compound  symmetry  case  theory  result
Hf3TiC2N2  R-3m  -  r²SCAN  total magnetic moment per atom 0.00 μB/atom
trigonal cesium tellurite (Cs2TeO3)  P321  -  r²SCAN  density 4.59 g/cm3; energy relative to competing phases -121 meV atom⁻¹; atomisation energy per atom 3.64 eV atom⁻¹
monoclinic BaSrC4 (barium strontium carbide)  C2  -  r²SCAN  elastic shear modulus 12 GPa; modulus of elasticity 33 GPa
CdB2O4  P63  -  HSE06  formation energy from the elements -2.15 eV atom⁻¹
orthorhombic Zr5ZnSn3 intermetallic  Pnma  -  r²SCAN  mean atomic volume 22.1 Å³/atom
monoclinic Zn5InGaO8 (zinc indium gallium oxide)  P2/m  -  HSE06  calculated minimum direct energy gap 2.76 eV
trigonal KFeMo2O8 (potassium iron molybdenum oxide)  P-3m1  -  r2SCAN+U  formation energy from the elements -1.98 eV atom⁻¹
trigonal MgB16N16  P3m1  -  DD-r2SCANH  calculated bandgap energy 2.62 eV
Heusler ScPt2Al  -  -  r²SCAN  elastic shear modulus 15 GPa; modulus of elasticity 44 GPa
orthorhombic TaNi2Se2 (tantalum nickel selenide)  Pnma  -  r2SCAN+rVV10  elastic shear modulus 32 GPa; modulus of elasticity 82 GPa
TlCo3S5  P21/m  -  r2SCAN+rVV10  bulk modulus B 83 GPa
monoclinic Sm2HfN3 (samarium hafnium nitride)  C2/m  -  r²SCAN  density 10.10 g/cm3; energy relative to competing phases 9 meV atom⁻¹; electronic density of states at the Fermi level N(EF) 0.18 per eV per atom
cubic K2HgTe (potassium mercury telluride)  Fm-3m  -  r2SCAN+rVV10  density 4.90 g/cm3; energy relative to competing phases 3 meV atom⁻¹; atomisation energy per atom 2.17 eV atom⁻¹
YFeGe2  P21/m  -  r²SCAN  bulk modulus B 93 GPa
monoclinic copper(I) sulfide (Cu2S)  P2_1  element: Cu, temperature: 600, vacancies: 0  PET-MAD corrected by r2SCAN, by classical dynamics  log Dtr (or upper bound) for Cu in the ideal lattice at T = 600 K -4.97 log₁₀ of cm²/s; log₁₀ Cu-ion conductivity (or upper bound) of the defect-free crystal at 600 K from MD with a DFT-corrected potential 0.36 S/cm; Arrhenius barrier E_act for Cu diffusion in the ideal crystal, by MD with a DFT-corrected force field 0.18 eV
triclinic LiCu5Mg3Zn4Al4Se16  P1  -  HSE06  calculated bandgap energy 2.07 eV